Computed values

Calculations on monoclinic KAu(N3)4 (C2/c) with HSE06 yield a computed direct band gap of 2.70 eV, a computed electronic band gap E_g with SOC included of 2.65 eV and a computed spin-orbit-corrected direct band-gap energy of 2.73 eV.
With r2SCAN+rVV10, we obtain for Y5TeSe4 (C2/m) a mean net atomic charge of Y from Bader analysis of 1.66 e, a mean net atomic charge of Te from Bader analysis of -1.51 e and a mean net atomic charge of Se from Bader analysis of -1.70 e.
With r2SCAN, we obtain for Cu2InGa2 (P63/mmc) a position of the reflectivity dip of 670 nm and a reflectivity at the bottom of the spectral dip of 73 %.
With r2SCAN+rVV10, we obtain for orthorhombic K2SnP2 (Ibam) an EFG tensor eigenvalue V_zz for P of -8.22 ×10²¹ V/m² and a quadrupole asymmetry parameter for phosphorus of 0.70.
Calculations on B2 PuAs with r2SCAN yield an As 4p-band center vs. E_F (occupied states) of -2.45 eV.
Calculations on trigonal Y3SnCN (P-3m1) with r2SCAN yield an Y 4d orbital occupancy per atom of 1.8, an Y 4d-band center vs. E_F (occupied states) of -2.23 eV, a Sn 5s orbital occupancy per atom of 1.5, a Sn 5s-band center vs. E_F (occupied states) of -6.91 eV, a Sn 5p orbital occupancy per atom of 2.8 and a Sn 5p-band center vs. E_F (occupied states) of -1.89 eV.
With r2SCAN, we obtain for Ta2WCr (Fm-3m) a density of states at the Fermi energy including spin-orbit interaction of 0.89 per eV per atom and a SOC-corrected cohesive energy of 6.50 eV atom⁻¹.
With r2SCAN, we obtain for tetragonal MnPt15In4 (P4/mmm) a density of states at the Fermi energy including spin-orbit interaction of 0.77 per eV per atom.
With r2SCAN, we obtain for cubic TlCuCr4Se8 (F-43m) a mean Bader atomic volume of thallium of 25.2 Å3, a mean Bader atomic volume of copper of 16.4 Å3, a mean Bader atomic volume of chromium of 10.9 Å3 and a mean Bader atomic volume of selenium of 27.5 Å3.
With r2SCAN+U+rVV10, we obtain for tetragonal Tl3Cr2Cl7 (I4/mmm) a mean net atomic charge of Tl from Bader analysis of 0.78 e, a mean net atomic charge of Cr from Bader analysis of 1.38 e and a mean net atomic charge of Cl from Bader analysis of -0.73 e.
Calculations on monoclinic Ca2YAu6 (C2/m) with r2SCAN yield a Re ε_r at 633 nm wavelength of -4.3 and an imaginary part of the dielectric constant at a wavelength of 633 nm of 15.
With r2SCAN, we obtain for orthorhombic Nb3MnB7 (Cmcm) a modulus of elasticity in shear of 208 GPa, a Young's modulus of elasticity of 500 GPa, a transverse contraction ratio of 0.20, a ρ_calc of 6.77 g/cm3, a hydrostatic bulk modulus of 278 GPa and a universal anisotropic index of 0.01.